DFT results

With DFT-r2SCAN, we obtain for an iridium-for-ruthenium substitution (Ir_Ru) in SrRu2O6 (space group P-31m, trigonal) (1/6 substitution) a unit cell dimension a of 5.230 Å, a c of 5.240 Å, a mean distance between the dopant and its 6 nearest neighbours of 1.954 Å and a ΔV_atom/V_atom of 1.352 %.
With DFT-PBEsol, we obtain for Cr substituting for Fe (next to 8 Fe and 4 Ni) in MnFe6Pt2Ni (space group P4mm) (16.7% Cr) (remark: doubtful) a unit cell dimension a of 2.573 Å, a c of 17.72 Å, a mean distance between the dopant and its 12 nearest neighbours of 2.500 Å and a ΔV_atom/V_atom of -1.356 %.
Calculations on 2H-CuGaO2 (space group P6_3/mmc, hexagonal) with DFT-r2SCAN yield a unit cell dimension a of 2.973 Å and a c of 11.46 Å.
Calculations on S substituting for O (site 4 of 4) in Cs2V5O13 (space group I4mm) (1 in 26) with DFT-HSE06 yield a unit cell dimension a of 8.001 Å, a c of 12.59 Å, a mean distance between the dopant and its 2 nearest neighbours of 2.228 Å and a ΔV_atom/V_atom of 5.486 %.
Calculations on a bismuth-for-selenium substitution (Bi_Se) in a sheet of MgPSe3 (1/24 substitution) with DFT-HSE06 yield a unit cell dimension a of 6.442 Å, a vertical height h between the lowest and highest atoms of 4.042 Å, a mean separation between the doped site and its nearest neighbour (NN) of 2.584 Å and a change in the in-plane area per atom of 0.603 %.
Calculations on HfZr2Pd (space group P4/mmm, tetragonal) with DFT-r2SCAN yield a unit cell dimension a of 3.283 Å and a c of 7.584 Å.
Calculations on an iodine-for-tellurium substitution (I_Te) in Ag3SiTe4 (space group I-42m, tetragonal) (1/16 substitution) with DFT-r2SCAN yield a unit cell dimension a of 6.287 Å, a c of 12.51 Å, a mean distance between the dopant and its 4 nearest neighbours of 2.980 Å and a ΔV_atom/V_atom of 1.221 %.
Calculations on a sodium-for-calcium substitution (Na_Ca) in Ca3YAu4 (space group Im-3m, cubic) (1/12 substitution) with DFT-r2SCAN yield a unit cell dimension a of 7.168 Å, a mean distance between the dopant and its 8 nearest neighbours of 3.155 Å and a ΔV_atom/V_atom of -0.517 %.
Calculations on Y2Pt9Sb (space group P4/mmm) with DFT-r2SCAN yield a unit cell dimension a of 4.083 Å and a c of 12.22 Å.
With DFT-r2SCAN, we obtain for a platinum-for-palladium substitution (Pt_Pd) in ZrPd2O6 (space group P-31m, trigonal) (1/6 substitution) a unit cell dimension a of 5.109 Å, a c of 4.515 Å, a mean distance between the dopant and its 6 nearest neighbours of 1.998 Å and a ΔV_atom/V_atom of 0.336 %.
With DFT-r2SCAN, we obtain for In5Ga2As7 (space group P1, triclinic) a unit cell dimension a of 4.225 Å, a unit-cell edge length b of 7.322 Å and a c of 12.70 Å.
Calculations on Fe substituting for Rh in Ca2RhNiGe2 (space group P-4m2) (1 in 4) with DFT-r2SCAN yield a unit cell dimension a of 4.184 Å, a c of 6.741 Å, a mean distance between the dopant and its 4 nearest neighbours of 2.414 Å and a ΔV_atom/V_atom of -0.105 %.